YSi3 in R-3m, (10-17) surface by r2SCAN+rVV10 => work function 4.45 eV
AcNi₂Sb₂(100) surface in P4/nmm, No. 129, no spin by DFT-r2SCAN => work function 3.84 eV
TiAl2Si in P42/mmc, (113) surface by DFT-r2SCAN => work function 4.11 eV
Sc₂NiAs(010) surface in Cmcm, No. 63, no spin by DFT-r2SCAN => work function 4.38 eV
VPt₈(301) surface in I4/mmm, No. 139 by DFT-PBEsol => work function 5.59 eV
MnNiRh₂Ga₂(132) surface in Immm, No. 71 by DFT-r2SCAN => work function 4.77 eV
CuZn₂NiS₄(102) surface in I-42m, No. 121 by DFT-r2SCAN => work function 5.85 eV
molybdenum mononitride(10-13) surface in P6₃/mmc, No. 194 by DFT-r2SCAN => work function 3.92 eV; vs experiment: MoN (phase not stated): work function 5.33 eV (capacitor top electrode material)
SrNb2Se4 in Pbcm, (010) surface by r2SCAN+rVV10 => work function 1.59 eV
MoPt₂(015) surface in Immm, No. 71 by DFT-r2SCAN => work function 5.19 eV
EuSc₄O₆(023) surface in Cmcm, No. 63 by DFT-r2SCAN => work function 3.10 eV
Mn₅Si₃(10-10) surface in P6₃/mcm, No. 193 by DFT-r2SCAN => work function 4.73 eV
Ta₂NiRhBe₂(021) surface in Cmcm, No. 63, no spin by DFT-r2SCAN => work function 4.15 eV
LaPd₃Si(110) surface in P4mm, No. 99 by DFT-PBEsol => work function 4.06 eV
LiPt₂(0001) surface in P-3m1, No. 164 by r2SCAN+rVV10 => work function 5.90 eV
NiRh₂(013) surface in Immm, No. 71 by DFT-r2SCAN => work function 5.00 eV